compound; case; theory; remark; result
Ge0.33As0.17Te0.5 glass; -; r2SCAN+rVV10; "a learned potential made the glass; its conductivities tend to be high"; "Cahill minimum lattice thermal conductivity at 300 K 0.28 W/m-K; Cahill-Pohl lower limit to the thermal conductivity at high T 0.29 W/m-K; longitudinal elastic wave speed 2.44 km s⁻¹; transverse elastic wave velocity 1.34 km s⁻¹"
amorphous In2O3; interstitial Cl, mean over sites; hybrid DFT (HSE06); "this method failed its lab check; a learned potential made the glass"; effective correlation energy U for charge state 0 -0.70 eV
amorphous Hf56Si26La18 oxide; -; r2SCAN+rVV10; "a learned potential made the glass; this method failed its lab check; its conductivities tend to be low"; "Allen–Feldman thermal conductivity κ_AF at T = 100 K 0.351 W/m-K; Allen–Feldman thermal conductivity κ_AF at T = 150 K 0.471 W/m-K; Allen–Feldman thermal conductivity κ_AF at T = 200 K 0.559 W/m-K; Allen–Feldman thermal conductivity κ_AF at T = 250 K 0.623 W/m-K; Allen–Feldman thermal conductivity κ_AF at T = 400 K 0.730 W/m-K; Allen–Feldman thermal conductivity κ_AF at T = 500 K 0.764 W/m-K"
Ta0.88Hf0.12O2.44 glass; -; DFT (r2SCAN); a learned potential made the glass; zero-frequency dielectric constant 19.058